Calculations on picromerite (K2Mg(SO4)2·6H2O) with DFT-r2SCAN yield a rms displacement at 298 K (O, a) of 0.154 Å, a rms displacement at 298 K (O, b) of 0.161 Å and a rms displacement at 298 K (O, c) of 0.158 Å.

Calculations on CaCuSeF (P4/nmm) with DFT-r2SCAN yield a rms displacement at 298 K (Ca, c) of 0.101 Å, a rms displacement at 298 K (Ca, perpendicular to c) of 0.090 Å, a rms displacement at 298 K (Cu, c) of 0.132 Å, a rms displacement at 298 K (Cu, perpendicular to c) of 0.143 Å, a rms displacement at 298 K (Se, c) of 0.096 Å and a rms displacement at 298 K (Se, perpendicular to c) of 0.093 Å.

With DFT-r2SCAN, we obtain for GaRuSbO6 (P42nm) a rms displacement at 298 K (Ga, c) of 0.052 Å, a rms displacement at 298 K (Ga, perpendicular to c) of 0.061 Å, a rms displacement at 298 K (Ru, c) of 0.044 Å, a rms displacement at 298 K (Ru, perpendicular to c) of 0.048 Å, a rms displacement at 298 K (Sb, c) of 0.045 Å and a rms displacement at 298 K (Sb, perpendicular to c) of 0.050 Å.

Calculations on CeHf7O16 (P-1) with DFT-r2SCAN yield a rms displacement at 298 K (O, a) of 0.071 Å, a rms displacement at 298 K (O, b) of 0.072 Å and a rms displacement at 298 K (O, c) of 0.079 Å.

With DFT-r2SCAN, we obtain for orthorhombic Sr2Ge (Pnma) a rms displacement at 298 K (Sr, a) of 0.130 Å, a rms displacement at 298 K (Sr, b) of 0.131 Å, a rms displacement at 298 K (Sr, c) of 0.122 Å, a rms displacement at 298 K (Ge, a) of 0.124 Å, a rms displacement at 298 K (Ge, b) of 0.117 Å and a rms displacement at 298 K (Ge, c) of 0.113 Å.

Calculations on CuMgZn2Se4 (I-42m) with DFT-r2SCAN yield a rms displacement at 298 K (Cu, c) of 0.113 Å, a rms displacement at 298 K (Cu, perpendicular to c) of 0.128 Å, a rms displacement at 298 K (Mg, c) of 0.124 Å, a rms displacement at 298 K (Mg, perpendicular to c) of 0.127 Å, a rms displacement at 298 K (Zn, c) of 0.123 Å and a rms displacement at 298 K (Zn, perpendicular to c) of 0.123 Å.

Calculations on Cu3Mo2O9 (P-1) with DFT-r2SCAN yield a rms displacement at 298 K (O, a) of 0.126 Å, a rms displacement at 298 K (O, b) of 0.144 Å and a rms displacement at 298 K (O, c) of 0.126 Å.

With DFT-r2SCAN, we obtain for Cs2ZnH4 (Pnma) a rms displacement at 298 K (Cs, a) of 0.171 Å, a rms displacement at 298 K (Cs, b) of 0.162 Å, a rms displacement at 298 K (Cs, c) of 0.163 Å, a rms displacement at 298 K (Zn, a) of 0.151 Å, a rms displacement at 298 K (Zn, b) of 0.142 Å and a rms displacement at 298 K (Zn, c) of 0.142 Å.